DFT results

- Sc4SbS3 in P63/mmc, neutral Sc-on-Sb antisite, 48-atom cell, from the pure elements: GGA-PBEsol (remark: doubtful) formation energy 2.58 eV
- CsUTiTe5 (cesium uranium titanium telluride) in Pmma, neutral Te vacancy defect (4-fold site), 32-atom cell, from the pure elements: MACE-MPA-0 (machine-learned potential) formation energy 1.00 eV